Calculated properties

* Ni2Co2ZrMg (No. 44), SL with (m, n) = (1, 1): PET-OMat-S (machine-learned potential) Hill-averaged shear modulus GH 70.46 GPa, E_VRH 181.2 GPa, ω_max(Γ) of the simulation cell 335.2 cm^-1, isotropic Poisson ratio (VRH) 0.286, vL (polycrystal) 5.696 km s⁻¹, polycrystalline transverse sound velocity 3.118 km s⁻¹
* VPt (P4/mmm): optB86b-vdW ΔEf -0.57 eV atom⁻¹
* Cd2Ag2RbCsSe4 (No. 115), SL with (m, n) = (2, 2): MACE-MPA-0+D3(BJ) (machine-learned potential) volume per atom 27.8 Å³/atom
* SnZnTe2 (No. 164), SL with (m, n) = (3, 3): r²SCAN N(E) within ~0.4 eV of EF 0.211 states/eV per atom
* BiAg (No. 51): r²SCAN N(E) within ~0.4 eV of EF 0.405 states/eV per atom
* IrRuO4 (P21), 2 + 2 superlattice: optB88-vdW N(E) within ~0.4 eV of EF 0.559 states/eV per atom
* BiGaInAs (No. 25), SL with (m, n) = (3, 3): r²SCAN volume per atom 30.1 Å³/atom
* Ag2LuYTe4 (No. 164), SL with (m, n) = (1, 1): HSE06 ΔEf -1.08 eV atom⁻¹
* TaHfSi (No. 62): r2SCAN+rVV10 volume per atom 17.4 Å³/atom
* Pb2Ag2La (No. 139): MS-PBEl (remark: doubtful: it includes the strain energy of another functional's geometry) ΔEf -0.30 eV atom⁻¹
* PtPdSe4 (No. 14), SL with (m, n) = (1, 1): LDA N(E) within ~0.4 eV of EF 0.582 states/eV per atom
* HfZr2GeO8 (No. 2), SL with (m, n) = (2, 2): r²SCAN average distance between Hf and its 4 nearest neighbours 1.980 Å